Computed values

crystal	space group	experiment	method	remark	energy of formation [eV/atom]
HgSbSe2	P3m1	-	PBE	-	0.0
InGa3P4	R3m	-	PET-OMAD-S (machine-learned potential)	-	-0.3
HgPbS$_{2}$	P$\bar{6}$m2	-	vdW-DF	doubtful: it includes the strain energy of another functional's geometry	-0.3
monoclinic NiP2	C2/c	formation enthalpy = -40 kcal/mol (298 K)	SevenNet-l3i5 (machine-learned potential)	-	-0.4
GeSi3	Cm	-	LDA	doubtful: it includes the strain energy of another functional's geometry	0.0
CsCoTiF$_{7}$	Cmcm	-	PBE+U	-	-3.2
Ba4Sb3	I-43d	-	PBEsol	-	-1.1
RePdAgIn	F$\bar{4}$3m	-	r²SCAN	-	0.5